First-principles data

SnCdSSe (Pm) by rev-vdW-DF2 -> density 5.881 g/cm³, mean distance to the nearest neighbour 2.734 Å, lattice constant a 4.129 Å, lattice constant b 4.116 Å, lattice constant c 11.37 Å, β of the conventional cell 90.11 °
rhombohedral Mn2CuC (No. 166) by r²SCAN -> density 6.984 g/cm³, mean distance to the nearest neighbour 2.141 Å, lattice constant a 2.843 Å, lattice constant c 18.89 Å, mean distance from the Cu site to its 12 nearest neighbours 2.730 Å
CdGeP2 (P-4m2) by r²SCAN -> density 4.556 g/cm³, mean distance to the nearest neighbour 2.410 Å, lattice constant a 3.888 Å, lattice constant c 5.955 Å, mean distance from the Ge site to its 4 nearest neighbours 2.369 Å; vs experimental value: CdGeP2 (chalcopyrite, I-42d): density = 4.48 g/cm³
orthorhombic Hf5Pd (No. 65) by r²SCAN -> density 13.40 g/cm³, mean distance to the nearest neighbour 2.891 Å, lattice constant a 4.903 Å, lattice constant b 15.15 Å, lattice constant c 3.333 Å, mean distance from the Hf site to its first shell of neighbours 3.200 Å